H2S2Sr, isolated sheet, parallel bilayer, H-on-Sr stacking
functional: rVV10
theoretical minimum direct energy gap: 3.552 eV